{"compound": "Ti4RuCu", "space_group": "P4/mmm", "method": "HSE06 hybrid DFT", "C33 [GPa]": 189.3, "C44 [GPa]": 85.27, "Poisson's ratio (Voigt–Reuss–Hill average)": 0.281, "polycrystalline longitudinal sound velocity [km s⁻¹]": 6.266, "transverse acoustic velocity v_T in polycrystalline form [km s⁻¹]": 3.458, "Debye temperature derived from elastic moduli [K]": 462.5}
{"compound": "CaMg2CdO4", "space_group": "Cmmm", "system": "biaxial ε_∥ = +1.5%, (001) plane", "method": "HSE06 hybrid DFT", "theoretical smallest direct gap [eV]": 4.295}